Simulation summary

- bcc Nb(110)/cubic LaP(100): r2SCAN+rVV10 with HSE06 band edges (remark: this method failed a lab check: a barrier's change between two metals on one substrate) Schottky barrier to the conduction band -0.500 eV, Schottky barrier to the valence band 0.574 eV